Calculated properties

compound; space group; system; method; remark; result
hydroxylated monoclinic HfO2(001), with 7.6 bridging OH per nm²; -; band of the Mo-O stretch of O bonded to Hf and Mo (one mode per cell) at the reacting site after the step O-H* + MoO2Cl2 → O-MoO2Cl* + HCl, 1.1 nm² cell; r2SCAN+rVV10; "such values missed their lab check in r2SCAN+rVV10; the product may have lower forms"; "ω_harm 877 cm-1; vibrational wavenumber in the harmonic approximation with hydrogen exchanged for deuterium 875 cm-1"
gas-phase protolysis NbH3Cp2 + N2H4 → NbH3(NH2NH)Cp + CpH; -; -; ωB97M-V//ωB97X-D3(BJ); -; "Eckart tunnelling factor κ at 100 °C for the highest TS 2.3; Eckart tunnelling factor κ at 200 °C for the highest TS 1.7; Eckart tunnelling factor κ at 300 °C for the highest TS 1.4; Eckart tunnelling factor κ at 400 °C for the highest TS 1.3"
diamond-cubic Ge; Fd3̄m, No. 227; Co_Ge, charge-neutral paramagnetic centers with 1 unpaired electron, N_def = 1×10^20 cm^-3; PBEsol (partly with r2SCAN force constants) + T-matrix and Boltzmann transport; "the same calculation in r2SCAN missed its lab check; leaves out scattering by the defect's spin or reorientation; from a small supercell, whose images affect the defect strongly; the host's gap nearly or wholly closes in this functional; sensitive to a small gap between the defect's levels"; "lattice thermal conductivity κ_L at 300 K in the mass-only approximation for defect scattering 49.4 W/mK; lattice thermal conductivity κ_L at 300 K including only the force-constant perturbation of the defect 29.4 W/mK"
monolayer of AlGaTe₃ adopting the α-In₂Se₃ structure, layer sequence Te–Ga–Te–Al–Te from top to bottom; -; the polar form is the one with its fourfold metal below, lowest form kept from a search in a 1×1 cell, on the polar form's lattice, space group Cm; r2SCAN+rVV10; "not checked against measurements; the polar form is unstable; only roughly relaxed, and may have returned to the polar or another known form"; "unsigned electrostatic potential step across it 0.57 V; vertical distance between the topmost and bottommost atoms 6.86 Å"